1. trigonal MgCd$_{2}$PAs [P3m1, no. 156], +3.6% strain along the [11$\bar{2}$0] axis, no transverse cell relaxation: PBEsol lowest optical-branch frequency at the BZ center (negative for an imaginary mode) 63.19 cm-1
2. tetragonal Sn$_{3}$S$_{2}$Se [I4/mmm, no. 139], at the lattice parameters of Pb$_{3}$S$_{2}$Se: PBEsol lowest optical-branch frequency at the BZ center (negative for an imaginary mode) -83.48 cm-1
3. rhombohedral K$_{2}$ClBr [R$\bar{3}$m, no. 166], +0.75% (0001) biaxial strain: PET-OMat-S (machine-learned potential) lowest optical-branch frequency at the BZ center (negative for an imaginary mode) 76.86 cm-1
4. Sn2GeSe6 [P-31m], +2.4% biaxial strain in the (0001) plane: MACE-MPA-0+D3(BJ) (machine-learned potential) lowest optical-branch frequency at the BZ center (negative for an imaginary mode) 47.58 cm-1